| compound | space group | case | method | remark | result |
|---|---|---|---|---|---|
| tetragonal Si2W | I4/mmm, tetragonal | dilute solid solution of gallium | r2SCAN meta-GGA | - | gallium heat of solution 0.02 eV; E_sol(Ga) at the solubility limit 0.13 eV; change in supercell volume due to one Ga atom 2.3 Å^3; enthalpy of solution at saturation relative to that from the pure element 0.11 eV |
| HfCoSi | Pnma | - | r2SCAN meta-GGA | - | enthalpy of formation -0.8 eV per atom |
| NaCd4As3 | R-3m | - | r2SCAN meta-GGA | - | modulus of rigidity 21 GPa; modulus of elasticity in tension 54 GPa |
| Pd8Ge | I4/mmm | - | RPBE | on (301) | RPBE electric double-layer capacitance 15.3 μF/cm²; DFT-RPBE potential of zero charge (pzc) 0.19 V |
| GaSiY2 | P2_1/m, monoclinic | - | r2SCAN meta-GGA | - | average vacancy-set energy 2.30 eV |
| Ca2VO3 | P-3m1 | - | r2SCAN+rVV10 | - | enthalpy of formation -2.9 eV per atom |
| inverse Heusler AlCoFe2 | - | - | r2SCAN meta-GGA | - | enthalpy of formation -0.2 eV per atom |
| BaCdPF | P4/nmm | - | HSE06+D3 | - | average volume per atom 21 A^3/atom |
| Ba6AgP2 | P-31m | - | r2SCAN meta-GGA | - | bulk modulus 18 GPa |
| Ga2O2Y5 | Imma, orthorhombic | - | r2SCAN meta-GGA | - | density ρ 5.15 g/cm3; formation energy ΔEcp relative to the most competing phases 111 meV atom⁻¹; E_coh 5.24 eV per atom; electronic DOS g(EF) 0.42 per eV per atom |
| Hf5ZrC4 | C2/m | (100) surface | r2SCAN meta-GGA | - | work function 3.2 eV |
| Fe2WO6 | P42/mnm | - | r2SCAN+U | - | modulus of rigidity 101 GPa; modulus of elasticity in tension 262 GPa |
| NbOsTi(011) surface | Cmcm, orthorhombic | - | r2SCAN meta-GGA | - | E_surf 2.9 J m-2 |
| GaGe2Ir2 | P-3m1, trigonal | - | r2SCAN meta-GGA | - | density ρ 12.44 g/cm3; formation energy ΔEcp relative to the most competing phases 152 meV atom⁻¹; E_coh 5.20 eV per atom; electronic DOS g(EF) 0.30 per eV per atom |
| Ag3Hg2In3Te8 | P-4, tetragonal | - | QSGW | - | QSGW direct band gap 0.90 eV |
| Ga2SnTe | I-42d | - | HSE06 with spin-orbit coupling where it matters, averaged at 300 K, over all directions | - | avg. mh* at the HSE06 level 0.36 mₑ |
| CdC2N4H8S2Br2 | Pnma, orthorhombic | - | r2SCAN+rVV10 | - | modulus of rigidity 8 GPa; modulus of elasticity in tension 21 GPa |
| As2Se6Te(310) surface | C2/m, monoclinic | - | r2SCAN+D4 | - | E_surf 0.1 J m-2 |
| BGa7N8 | Cm, monoclinic | - | r2SCAN meta-GGA | - | average volume per atom 11 A^3/atom |
| AgAsO3 | R-3 | - | HSE06 hybrid DFT | - | calculated smallest valence-to-conduction band separation at the same k-point 2.18 eV; calculated electronic band gap Eg with SOC included 2.14 eV |
| tetragonal O3SrTi | I4/mcm, tetragonal | - | the study of doping limits (r2SCAN, against HSE06's band edges) | - | depth of the n-type pinning level below the bottom of the conduction band -1.24 eV; p-type dopability limit above the valence band edge 1.11 eV |
| Ag2BeSe4Si | I-4, tetragonal | - | TASK | - | calculated TASK lowest direct band gap minus fundamental band gap 0.00 eV |
| ordered NiGe0.25Si0.75 | P2_1/m, monoclinic | Al interstitial defect | r2SCAN meta-GGA | - | M_tot(host cell + one Al atom) − M_tot(host cell) 0.00 μ_B |
| Cu4Ge6Zr3 | I4/mmm, tetragonal | - | r2SCAN meta-GGA | - | modulus of rigidity 74 GPa; modulus of elasticity in tension 187 GPa |
| N2Ti4Zn(10-14) surface | R-3m, rhombohedral | - | r2SCAN meta-GGA | - | work function 3.8 eV |
| MoSeTe | P-3m1, trigonal | - | r2SCAN+rVV10 | - | enthalpy of formation -0.5 eV per atom |
| In16OsNb15O48 | R3 | - | r2SCAN+rVV10 | - | magnetization M 0.0 μB/atom |
| CuSn3Sr(131) surface | Cmmm, orthorhombic | - | r2SCAN meta-GGA | - | r2SCAN energy change on adsorption of NH3 without dissociation -0.79 eV |
| BF7Sn2 | P2_1/c, monoclinic | - | G₀W₀@r2SCAN (with r2SCAN's spin-orbit coupling added) | - | minimum vertical band gap from one-shot GW with spin-orbit coupling 7.45 eV; lowest direct bandgap relative to the fundamental bandgap (one-shot GW with spin-orbit interaction) 0.05 eV |
| N2Sr3 | Ia-3, cubic | neutral missing N atom | r2SCAN meta-GGA | - | total magnetic moment difference (cell with one vacancy minus perfect cell) 0.00 μ_B |
| ordered Cd0.5Zn0.5SiAs2 | I-4, tetragonal | - | r2SCAN meta-GGA | - | enthalpy of formation -0.2 eV per atom |
| F48S7W | Im-3m, cubic | - | rev-vdW-DF2 | - | magnetization M 0.0 μB/atom |